First-principles data

At the r2SCAN+rVV10 level, wurtzite Ga0.75Sc0.25N with Al on 8.33% of the cation sites (stress-free, one quasi-random Ga32Sc12Al4N48 cell) shows an average Born effective charge of N perpendicular to the c axis of -2.76 e and an average cc component of the Born effective charge tensor of N of -2.91 e.